Simulation summary

Crystal, Space group, System, Method, Remark, Heat of formation [eV/atom], observed
CsKLiSb, P21/m, -, mBEEF, -, -0.56, -
LiYbGa, P-6m2, -, r2SCAN meta-GGA, -, -0.34, -
Co2PtAl4, R3m, "R3m configuration, 75% heteroatomic pairs", r2SCAN meta-GGA, -, -0.65, -
Ti4Ag3Au5, Imm2, -, r2SCAN meta-GGA, -, -0.23, -
ZnSnSeTe, Amm2, -, DFT-LDA, doubtful: it includes the strain energy of another functional's geometry, -0.06, -
Mg2YSbO6, R3, -, r2SCAN meta-GGA, -, -2.81, -
Ca2Al3GaB4O14, R3, -, HSE06 hybrid DFT, doubtful: it includes the strain energy of another functional's geometry, -2.88, -
WPt2Se4STe, Cm, -, DFT (PBEsol), -, -0.27, -
Fe5PtNi2, I4/mmm, -, DFT (PBEsol), -, -0.04, -
Pb2CdSnSe4, R-3m, -, WC, doubtful: it includes the strain energy of another functional's geometry, -0.49, -
Ta2Ir5Fe, Amm2, -, MS1, doubtful: it includes the strain energy of another functional's geometry, -0.59, -
BAl6As6Sb, R3m, -, DFT (PBEsol), -, -0.20, -
Sn2SeO5, P-421c, -, MS-B86bl, doubtful: it includes the strain energy of another functional's geometry, -0.85, -
La3Pt2N3P2, I4/mmm, -, MS-PBEl, doubtful: it includes the strain energy of another functional's geometry, -1.07, -
TiSn2S6, R-3, -, PET-OMAD-S (machine-learned potential), doubtful: it includes the strain energy of another functional's geometry, -0.68, -
Cu2O, P42/mnm, -, DFT-LDA, doubtful: it includes the strain energy of another functional's geometry, -0.37, Cu2O (Pn-3m): formation enthalpy -0.5901 eV/atom (298 K)